Simulation summary

Formula & Symmetry & Case & Functional & Strain energy per atom [meV per atom] & Half-trace of the in-plane stress tensor (compression negative) [GPa] \\
\hline
LaCuOSe & P4/nmm, No. 129 & -2.4% biaxial strain parallel to (001) & r²SCAN+D3(BJ) & 11.07 & -4.144 \\